DFT results

## tungsten silicide WSi₂ [I4/mmm], 0.2 at% W above stoichiometry
PBEsol + transition-state theory with r²SCAN vibrations results
remark: the same calculation in r2SCAN missed its lab check on diffusion in compounds; may not be converged with the cell's size; a lower path may exist
Arrhenius activation energy at 300 °C of the net-transport (not tracer) diffusivity of W (in the basal plane): 1.21 eV
log10 of the net-transport (not tracer) diffusivity of W in cm²/s at 100 °C (in the basal plane): -21.3
log10 of the net-transport (not tracer) diffusivity of W in cm²/s at 300 °C (in the basal plane): -15.6
log10 of the net-transport (not tracer) diffusivity of W in cm²/s at 400 °C (in the basal plane): -14.0